## GaAl2Sb3 (P3m1)
HSE06@PBE results
calculated smallest direct gap: 0.953 eV

## Ga2S2Te (I41md, No. 109)
GGA-PBE results
volume: 27.0 Å³ per atom